Computed values

the tetragonal P42/nmc phase of Hf0.5Zr0.5O2 with Ge on 6.25% of the cation sublattice and charge-uncompensated vacancies on 3.12% of the O sublattice (σ = 0, single SQS configuration, Hf15Zr15Ge2O62) was studied in LDA (remark: the same calculation in r2SCAN+rVV10 missed its lab check; the cell is held, and may deform if free), where its mean static permittivity (at fixed strain) equals 37.8, its lowest principal static permittivity (at fixed strain) equals 21.1, its middle principal static permittivity (at fixed strain) equals 42.6 and its highest principal static permittivity (at fixed strain) equals 49.7.
the reaction CrOCl2(g) + e⁻ → CrOCl⁻(g) + Cl(g) was studied in ωB97M-V//ωB97X-D3(BJ) (remark: not checked against measurements), where its thermochemical threshold energy at 0 K equals 1.60 eV.
The reaction C2H4(g) → C2H4* (addition to dangling bonds; one C atom bonds to each site) at an atom of a step's edge and a top atom bonded to it (bare C and bare Si) on otherwise H-covered 4H-SiC(0001) with bilayer steps (2.62 nm² cell) was studied in r2SCAN+rVV10 (remark: not checked against measurements), where its adsorption energy before reaction (negative if bound) equals -0.67 eV and its reaction energy (from the separated reactants to the product) equals -2.53 eV.
Within rev-vdW-DF2 with spin-orbit coupling, a 5-layer stack of MoS2 in AbA CaC AbA BcB CbC stacking (atomic planes listed from the bottom, A/B/C for anions and a/b/c for cations) (remark: not checked against measurements) is found to have a valence band maximum relative to the vacuum above (at Γ) of -5.573 eV, a share of the valence band maximum on layer 1 from the bottom of 2 %, a share of the valence band maximum on layer 2 from the bottom of 12 %, a share of the valence band maximum on layer 3 from the bottom of 34 %, a share of the valence band maximum on layer 4 from the bottom of 41 % and a share of the valence band maximum on layer 5 from the bottom of 11 %.
Within DD-PBE0 on HSE06 geometries, W on Ga's site in beta-Ga2O3 (C2/m) (charge +2, spin 1/2, on the Ga site with 6 O at a mean 2.00 Å, about Cs symmetry, nucleus: Ga with 4 O at 1.82 to 1.91 Å, 3.51 Å from the atom with the most spin, mean of 2 alike) is found to have a quadrupole coupling eQVzz/h of ⁶⁹Ga of 25.7 MHz and a net spin on the atom (in its Voronoi cell) of 0.001 electrons.
Within PBEsol + Landauer transport, Si-terminated fluorite CoSi2(111) joined to a like-terminated fluorite CoSi2(111) slab through 8.2 × 10¹⁴ atoms cm⁻² of chlorine (bottom-up layer sequence, 0° between close-packed rows, leads aligned with one another) (remark: the same calculation in r2SCAN missed its lab check on sharp joins of pure metals; an idealized interface; a lower structure may exist) is found to have a specific resistance of 47.5 fΩ m², a mean electron reflection probability of 97.5 % and a Landauer conductance per area of 0.02056 ×10¹⁵ S/m².
Al(CH2CHCH2) adsorbed on the Al/Ni-terminated NiAl(110) surface was studied in RPBE//rev-vdW-DF2 (remark: the same calculation in rev-vdW-DF2 missed its lab check), where its formation energy (against Al(s), CH4(g) and H2(g)) equals 3.09 eV.
Within HSE06-D3(BJ)//r2SCAN+rVV10 with a ωB97M-V cluster correction, the reaction GeH3SiH3(g) + H* → SiH3* + GeH4(g) (exchange with a surface group; the molecule's Si atom gives one of its own H atoms to the leaving group, and takes the surface's) at a surface Si atom on H-covered Si(110) (1.25 nm² cell) (remark: not checked against measurements) is found to have an adsorption energy before reaction (negative if bound) of -0.32 eV, a reaction energy (from the separated reactants to the separated products) of -0.11 eV, a reaction energy (from the separated reactants to the adsorbed products, before desorption) of -0.31 eV and a desorption energy of the gaseous product of 0.20 eV.